With PBE, we obtain for zinc blende BeS in F$\bar{4}$3m, no. 216 (under uniaxial strain of -2% in the [001] direction) an electron effective mass m* of 0.38 m_0. Calculations on HfTiO$_4$ in Pmmn, no. 59 (at 10 GPa) with PBE yield an electron effective mass m* of 0.95 m_0. With PBE, we obtain for Zn$_3$Al$_2$S$_6$ in R3, no. 146 an electron effective mass m* of 0.23 m_0. With vdW-DF-cx, we obtain for AgSbCl$_4$ in C2/m, no. 12 (biaxially strained by +1% in the (100) plane) (remark: doubtful) an electron effective mass m* of 0.81 m_0. Calculations on P-AuBr ((001)-plane biaxial strain: +2.4%, cell clamped out of plane) with PBE+D3 yield an electron effective mass m* of 0.62 m_0. Calculations on AlBiO$_4$ in P3$_2$21, no. 154 with PBEsol yield an electron effective mass m* of 0.45 m_0. Calculations on InSc$_2$AlN$_4$ in P$\bar{4}$m2, no. 115 with r2SCAN yield an electron effective mass m* of 0.32 m_0. Calculations on Ba2YNbO6 in P4/mmm with PBE (remark: doubtful: the gap is so narrow that the bands may be inverted) yield an electron effective mass m* of 0.49 m_0. With LDA (VWN), we obtain for CdZnSSe in Pmm2, no. 25 an electron effective mass m* of 0.09 m_0. Calculations on WMoS$_2$Te$_2$ in Cm, no. 8 (biaxially strained by +1.5% in the (100) plane) with r2SCAN yield an electron effective mass m* of 0.55 m_0. Calculations on moschelite (HgI) in I4/mmm, no. 139 (at 3 GPa) with rev-vdW-DF2 yield an electron effective mass m* of 0.14 m_0. With mBJ, we obtain for B$_3$PAsSb in P3m1, no. 156 an electron effective mass m* of 0.33 m_0. With PBEsol, we obtain for Pb4Zr2Sb2O13 in Imm2 (-3.6% uniaxial strain along [100]) an electron effective mass m* of 0.34 m_0. Calculations on Ga$_4$AlP$_5$ in Imm2, no. 44 (biaxially strained by -3.6% in the (001) plane) with GLLB-SC (remark: doubtful: differences from other cells or methods may come from unequal k-meshes, smearings or other settings) yield an electron effective mass m* of 0.31 m_0. With LDA, we obtain for Mg3Y2As4 in P-43m (+0.75% biaxial strain in the (001) plane) an electron effective mass m* of 0.40 m_0. Calculations on an atomically thin sheet of PbHgSe$_2$ with PBEsol+D3 yield an electron effective mass m* of 0.12 m_0.